Calculated properties

YAgSTe (C2/m)
functional: r2SCAN+D3(BJ)
mean atomic volume: 25.3 Å3/atom

LaSeS (Cm, no. 8)
functional: r2SCAN
ΔEf: -2.04 eV per atom

K2Na2HgAs2 (R-3m), (0001) surface, 9.4 Å film
functional: TM
remark: doubtful: it includes the strain energy of another functional's geometry
surface energy σ: 0.17 J/m2

ordered RhNiAs0.5P0.5 (P4mm, no. 99), neutral rhodium-on-arsenic antisite defect, 24-site supercell
functional: OFR2
remark: doubtful: the average over energy may be far from the value at the Fermi level itself, and can even change the other way
mean density of states in a window of roughly ±0.4 eV centred on EF: 0.678 states/eV per atom

WPd2 (I4/mmm)
functional: PBEsol
single-crystal elastic constant C33: 353.9 GPa
single-crystal elastic constant C44: 125.8 GPa
νH: 0.312

ScRh6P4 (P-6), Pt substituting for Rh (11-fold site), 1 in 18
functional: r2SCAN
mean density of states in a window of roughly ±0.4 eV centred on EF: 0.420 states/eV per atom

Cr3MnGa2 (P4mm, no. 99), tin incorporated on the gallium sublattice (next to 6 Cr, 4 Ga and 4 Mn), site fraction 1/8
functional: r2SCAN
lattice parameter a: 2.929 Å
lattice parameter c: 8.583 Å
mean dopant-site bond length (CN = 14): 2.739 Å
ΔV_atom/V_atom: 2.065 %

Ag2GeS2Te (Imm2, no. 44)
functional: PBEsol
compression modulus: 59 GPa

TlMnVCl6 (P312)
functional: PBEsol
single-crystal elastic constant C13: 15.83 GPa
single-crystal elastic constant C33: 21.90 GPa
single-crystal elastic constant C44: 9.04 GPa
maximum atom-resolved spin moment: 4.340 μ_B
νH: 0.319
polycrystalline longitudinal sound velocity: 3.080 km s⁻¹

ZrCuAl2 (C2/m), Ti substituting for Zr (16-fold site), 1 in 9
functional: PBEsol
ΔE_sub: 0.59 eV

Na3Tl2Br5 (C2/m, no. 12)
functional: PBEsol
lowest Γ-point phonon frequency excluding acoustic modes (imaginary reported as negative): 28.02 cm⁻¹

CuCoSnS4 (Imma), Sb substituting for Co, 1 in 4
functional: r2SCAN
ΔE_sub: 1.37 eV

Hf2Nb2C3 (P-1, no. 2), neutral carbon monovacancy (next to 3 Hf and 3 Nb), supercell size: 35 atoms, reference: pure elements
functional: r2SCAN+SOC
remark: doubtful: it includes the strain energy of another functional's geometry
energy of formation: 2.74 eV

BaMgAu2Cd (C2, no. 5)
functional: r2SCAN
ΔEf: -0.62 eV per atom

Ba2SiSe4 (P21/m), Rb substituting for Ba (11-fold site), 6.25% Rb
functional: LDA
calculated width of the largest electronic gap close to EF: 2.089 eV
calculated E_LUMO − E_HOMO: 0.000 eV

Ir4AgCu (Amm2, no. 38)
functional: r2SCAN
mean atomic volume: 14.3 Å3/atom